Simulation summary

We ran DFT (LDA) on ZrO₂ (polar orthorhombic, No. 29) doped with Sc and V on 9.38% and 9.38% of the cation sites respectively (stress-free, one Zr₂₆Sc₃V₃O₆₄ SQS, homogeneous ferroelectric reversal, oxygen shifting across the cation planes via the Pbcm phase) (remark: not checked against measurements) and found that its ferroelectric switching barrier is 91.2 meV per formula unit, its E_reversed − E_initial (dopants fixed in place) is 3.3 meV per formula unit and its P_s = ΔP/2 along the c axis is 76.2 μC cm⁻².
When 2H-MoTe2 (P63/mmc) with Ta on 4.17% of the Mo sites (5.4×10²⁰ cm⁻³) (bulk layered crystal, periodic array of neutral dopants, at the undoped r2SCAN+rVV10 lattice, no spin-orbit coupling) is calculated with LAK on r²SCAN+rVV10 geometries (remark: not checked against measurements), the valence-band shift ΔE_v relative to the undoped crystal, aligned at the host cores is 0.045 eV, the unfolded weight at the valence band edge E_v is 96 %, the tantalum character of the valence band edge is 2.5 %, the dopant-induced CB edge shift (host-core reference) is 0.026 eV, the CBM spectral weight is 97 % and the Ta share of the CB edge is 0.7 %.
We ran hybrid DFT (HSE06) on the (Al_Hf + Sn_Hf) complex in monoclinic HfO₂ (charge 0, spin 1/2, about C1 symmetry, nucleus: O with 3 Hf at 2.03 to 2.16 Å, 2.92 Å from the atom with the most spin) (remark: a lower, rearranged state exists) and found that its ¹⁷O isotropic hyperfine coupling constant is -4.54 MHz, its anisotropic ¹⁷O hyperfine coupling constant b (A∥ = a + 2b) is -4.57 MHz, its eQV_zz/h at the ¹⁷O nucleus is -1.04 MHz, its asymmetry parameter η is 0.75, its N↑ − N↓ in the atom's Voronoi cell is 0.025 electrons and its PAW-sphere s spin population of the atom is 0.001 electrons.
When aqueous-phase Ta–O bond scission in the Ta₂O₅ cluster model TaO(OH)₂-OTaO(OH)₂ by CH3COOH (1 M etchant, 3 more waters treated explicitly, bond from the metal to the incoming group forms first) is calculated with r²SCAN-D4/SMD//B3LYP-D4 (remark: this method missed its lab check; the metal has fewer neighbors than in many solids, so may react far more easily than its film; the metal may hold too few waters; ωB97M-V's barriers on metals are below measured ones; forms with a further bridge, which can be much lower, were left out), the effective activation Gibbs energy at 25 °C (maximum rise above the lowest preceding minimum, reactants included) is 52.3 kJ mol⁻¹ and the log10 k (Eyring, per bond, k in s⁻¹, 25 °C, 1 M etchant) is 3.6.
When Sn_Ti in anatase TiO₂ (overall spin moment 1 μB when the defect charge is +1, 0 μB when it is 0) is calculated with hybrid DFT (HSE06) (remark: from an extrapolated curve; such barriers missed their lab check, and real ones can be far lower), the Marcus barrier for electron capture in charge state +1 is 0.73 eV.
When the (Nb_Zr + Hᵢ) complex in baddeleyite (ZrO₂) (charge +1, spin 1/2, about C1 symmetry, nucleus: Zr with 7 O at 2.05 to 2.26 Å, 3.54 Å from the atom with the most spin) is calculated with hybrid DFT (HSE06) (remark: hardly checked against measurements for such a metal; the isotropic part lacks core polarization), the Zr-91 spin-dipolar hyperfine constant A_dip (A∥ = A_iso + 2A_dip) is -0.50 MHz.
We ran DFT (r2SCAN) on the (F_N + In_Ga) complex in α-GaN (in the q = 0 charge state) (remark: such values missed their lab check) and found that its initial-state N 1s core-level binding energy shift relative to the pristine crystal for an atom 3.5 Å from the defect center is -0.04 eV.
We ran hybrid DFT (HSE06) on N_O-F complex near the a-HfO₂/a-In₂O₃ interface (2.3 Å into the a-In₂O₃ from interface 1) (remark: one site in one model; includes a wider rearrangement of the stack; an unsure charge correction; its depth differs with its charge; not checked against measurements) and found that its DFT reaction energy of passivation against F₂ molecules, E_F at mid-gap in amorphous In₂O₃ (negative values exothermic) is -3.28 eV and its energy change on passivation from HF, evolving 1/2 H₂, with the Fermi level at midgap of amorphous In₂O₃ (exothermic < 0) is -0.37 eV.
We ran r²SCAN+rVV10 on polar orthorhombic ZrO₂ (space group 29) with cation-site Eu at 12.5% and compensating O vacancies on 3.12% of the O sublattice (cell and ions relaxed to zero stress, single Zr₂₈Eu₄O₆₂ SQS cell) (remark: not checked against measurements; a more distorted form of the stress-free polar phase is lower) and found that its average high-frequency dielectric constant ε_∞ is 4.88.
We ran DFT (r2SCAN) on zinc hopping between interstitial positions in Nb [Im-3m] (remark: not checked against measurements; activation energies built on it missed their lab check) and found that its E_m (3D) is 0.13 eV.
We ran DFT (r2SCAN) on a Si dangling bond (backed by two Si and one Ge) with B in place of the Si near the interface of SiO2 on Si0.5Ge0.5(001) strained to Si (0.8 Å into the Si0.5Ge0.5 from interface 2) (remark: one site in one model; shallow levels aren't counted) and found that its stable charge state q at E_F = E_V (Si₀.₅Ge₀.₅) is 0.00 e and its equilibrium charge state with E_F at the conduction band edge of Si₀.₅Ge₀.₅ is -1 e.
When the (Mg_Ga + V_Ga) complex in beta-Ga₂O₃ [C2/m] (Ga sites with 4 O ligands, mean bond length 1.84 Å, and 4 O ligands, mean bond length 1.84 Å, net spin moment 2 μB when the charge is +2 and 1 μB when it is +1) is calculated with hybrid DFT (HSE06) (remark: the same atoms are lower as another defect), the generalized coordinate change ΔQ, charge states +2/+1 is 2.53 amu^½ Å and the largest atom displacement on changing charge state, +2/+1 is 0.13 Å.